Task: estimate the B3LYP-D4/C-PCM with 12 explicit outer waters result for the aqueous [Ce(C4H5NO4)(H2O)6]⁺ ion (tricapped trigonal prismatic, doublet, ligand bound by 1 amine N and 2 carboxyl O; ligand, in any protonation state: iminodiacetate).
Answer: mean bond length from Ce to the ligand's carboxyl O 2.497 Å, mean bond length from Ce to the ligand's amine N 2.798 Å, mean bond length from Ce to water 2.642 Å, number of hydrogen bonds donated to the outer waters 12 and number of hydrogen bonds accepted from the outer waters 9